Calculated properties

Q: What does r2SCAN meta-GGA give for Ac2TiN3H [Immm]?
A: The CBM effective mass is 0.38 m_e.

Q: What does r2SCAN meta-GGA give for tetragonal La$_{4}$CmN$_{5}$ [I4, #79]?
A: The CBM effective mass is 0.25 m_e.

Q: What does r2SCAN+rVV10 give for C8H12Cl2N4Zn [P-1]?
A: The CBM effective mass is 3.40 m_e.

Task: estimate the r2SCAN+U result for monoclinic Li$_{2}$MnSiO$_{4}$ [Pc, #7].
Answer: CBM effective mass 0.52 m_e

Q: What does r2SCAN+rVV10 give for K2PuSnBr8 [No. 10]?
A: The CBM effective mass is 3.40 m_e.

Q: What does r2SCAN+U give for orthorhombic CsNiTiOF$_{5}$ [Imma, #74]?
A: The CBM effective mass is 2.00 m_e.

Task: estimate the r2SCAN+U result for rhombohedral CaFe$_{2}$Ti$_{2}$(PO$_{4}$)$_{6}$ [R3, #146].
Answer: CBM effective mass 7.20 m_e

Q: What does r2SCAN+rVV10 give for NaSmMgCl6 [P-31c]?
A: The CBM effective mass is 2.30 m_e.

Q: What does r2SCAN+U give for Ta3Mo(PO4)6 [R3]?
A: The CBM effective mass is 6.30 m_e.

Q: What does r2SCAN+U give for monoclinic CaTi$_{3}$O(PO$_{4}$)$_{3}$ [P2$_{1}$/m, #11]?
A: The CBM effective mass is 4.40 m_e.

Q: What does r2SCAN+rVV10 give for tetragonal Cs$_{2}$Hg$_{2}$CrBr$_{4}$ [I4/mmm, #139]?
A: The CBM effective mass is 5.70 m_e.

Q: What does r2SCAN+rVV10 give for C28H32CdO9 [C2]?
A: The CBM effective mass is 3.70 m_e.

Task: estimate the r2SCAN+U result for monoclinic NiSn$_{3}$(PO$_{4}$)$_{4}$ [Pm, #6].
Answer: CBM effective mass 0.95 m_e

Q: What does r2SCAN meta-GGA give for orthorhombic Sr$_{4}$HfTi$_{3}$O$_{12}$ [Cmmm, #65]?
A: The CBM effective mass is 0.72 m_e.

Task: estimate the r2SCAN+rVV10 result for Tl3Sr2UTe6 [No. 12].
Answer: CBM effective mass 4.60 m_e

Task: estimate the r2SCAN+rVV10 result for tetragonal RbBaPaSe$_{4}$ [I4mm, #107].
Answer: CBM effective mass 4.20 m_e

Q: What does r2SCAN meta-GGA give for triclinic Na$_{6}$GaP$_{3}$ [P-1, #2]?
A: The CBM effective mass is 0.25 m_e.

Task: estimate the r2SCAN+U result for triclinic Zn$_{2}$Cr$_{5}$(PO$_{4}$)$_{6}$ [P-1, #2].
Answer: CBM effective mass 5.30 m_e

Task: estimate the r2SCAN+rVV10 result for Rb2HfBr5F [I4mm].
Answer: CBM effective mass 1.50 m_e

Q: What does r2SCAN+rVV10 give for triclinic C$_{8}$H$_{14}$N$_{4}$O$_{4}$ [P-1, #2]?
A: The CBM effective mass is 5.00 m_e.

Task: estimate the r2SCAN+rVV10 result for monoclinic HfTeS$_{4}$ [P2/m, #10].
Answer: CBM effective mass 0.38 m_e

Q: What does r2SCAN meta-GGA give for monoclinic LuRu$_{3}$O$_{9}$ [P2$_{1}$/m, #11]?
A: The CBM effective mass is 1.60 m_e.

Task: estimate the r2SCAN+U result for K2MnCl4·2H2O [I-42m].
Answer: CBM effective mass 0.42 m_e

Q: What does r2SCAN+rVV10 give for Mo2TeSe3 [P3m1]?
A: The CBM effective mass is 0.76 m_e.

Q: What does r2SCAN meta-GGA give for LaO(NO3) [Pmmn]?
A: The CBM effective mass is 6.10 m_e.

Q: What does r2SCAN+rVV10 give for rhombohedral Cs$_{2}$HI [R-3m, #166]?
A: The CBM effective mass is 0.55 m_e.

Q: What does r2SCAN meta-GGA give for rhombohedral Na$_{4}$Cr$_{3}$VSe$_{8}$ [R-3m, #166]?
A: The CBM effective mass is 1.20 m_e.

Task: estimate the r2SCAN+rVV10 result for monoclinic C$_{14}$H$_{19}$BrO$_{4}$ [P2$_{1}$, #4].
Answer: CBM effective mass 5.90 m_e

Task: estimate the r2SCAN meta-GGA result for monoclinic K$_{2}$Na$_{2}$Sm$_{4}$Nb$_{2}$O$_{13}$ [C2/c, #15].
Answer: CBM effective mass 21.00 m_e

Task: estimate the r2SCAN+U+rVV10 result for triclinic AgFe$_{2}$Br$_{6}$Cl$_{2}$ [P-1, #2].
Answer: CBM effective mass 18.00 m_e

Q: What does r2SCAN+rVV10 give for rhombohedral Na$_{2}$TlBiCl$_{6}$ [R3, #146]?
A: The CBM effective mass is 3.10 m_e.

Q: What does r2SCAN meta-GGA give for trigonal Tl$_{3}$CdNp$_{2}$O$_{9}$ [P-3m1, #164]?
A: The CBM effective mass is 19.00 m_e.